1. NbSi2, thin film exposing the (0001) face, approximately 13 Å thick: DFT-LDA D(E) averaged from about 0.2 eV below to about 0.2 eV above E_F 0.694 states/eV per atom
2. CaNiGeH (space group #129): GGA-PBEsol D(E) averaged from about 0.2 eV below to about 0.2 eV above E_F 0.359 states/eV per atom
3. LaSbTe (space group P4/nmm): GGA-PBE (remark: doubtful) D(E) averaged from about 0.2 eV below to about 0.2 eV above E_F 0.166 states/eV per atom
4. NbAl(010) surface (space group #65), 19.3 Å thick film: r2SCAN+rVV10 D(E) averaged from about 0.2 eV below to about 0.2 eV above E_F 0.428 states/eV per atom
5. LaRhSi3(100) surface (space group #107), 4.3 Å thick film: GGA-PBEsol D(E) averaged from about 0.2 eV below to about 0.2 eV above E_F 0.682 states/eV per atom
6. HfTi3N4 (space group C2/m), (010) surface, 7.6 Å film: r²SCAN D(E) averaged from about 0.2 eV below to about 0.2 eV above E_F 0.509 states/eV per atom
7. CoAgSi4(11-20) surface (space group #166), 5.7 Å thick film: GGA-PBE D(E) averaged from about 0.2 eV below to about 0.2 eV above E_F 0.436 states/eV per atom
8. HfNi3(0001) surface (space group #166), 19.0 Å thick film: r²SCAN D(E) averaged from about 0.2 eV below to about 0.2 eV above E_F 0.257 states/eV per atom
9. Hf3Ge2(100) surface (space group #127), 10.8 Å thick film: r²SCAN D(E) averaged from about 0.2 eV below to about 0.2 eV above E_F 0.756 states/eV per atom
10. CuO (space group #131): BLYP D(E) averaged from about 0.2 eV below to about 0.2 eV above E_F 0.552 states/eV per atom, average Fermi velocity 2.957 10⁵ m/s
11. AuInSe2 (space group R3m), sheet, 1 layer: DFT-LDA D(E) averaged from about 0.2 eV below to about 0.2 eV above E_F 0.090 states/eV per atom
12. CoB (space group #62): DFT-LDA (remark: doubtful) D(E) averaged from about 0.2 eV below to about 0.2 eV above E_F 0.171 states/eV per atom